Simulation summary

Within r2SCAN, BaLaAlO₄ (P2₁2₁2₁, no. 19) is found to have a density of 5.83 g/cm³, an energy above competing phases of -12 meV/atom and a cohesive energy of 6.40 eV/atom.
Within r²SCAN+rVV10, the (112) surface of CaHgSn2P4 (I-4) is found to have a surface energy of 0.66 J/m².